First-principles data

## Cr2FeGaN (space group P4/mmm), (001) in-plane biaxial strain of +2.4%
HSE06 results
net moment: 1.62 μB/atom

## WMn2InB4 (space group Pmmm)
HSE06 results
net moment: 0.65 μB/atom

## Mn3Sn (space group P63/mmc)
LDA results
net moment: 1.08 μB/atom

## Gd3NbO7 (space group C2221), at 5 GPa
PBEsol results
net moment: 1.91 μB/atom

## ZrTaNi2Si4 (space group P4mm)
revTPSS results
net moment: 0.10 μB/atom

## Ag2CuF4 (space group Cmce), +1% biaxial strain parallel to (001), zero out-of-plane strain
SCAN results
net moment: 0.14 μB/atom

## Na2Mn3Cl8 (space group R-3m), UUD spin structure
B1WC results
net moment: 0.38 μB/atom

## NiVO4 (space group P2/c), pressure: 3 GPa
r2SCAN results
net moment: 0.17 μB/atom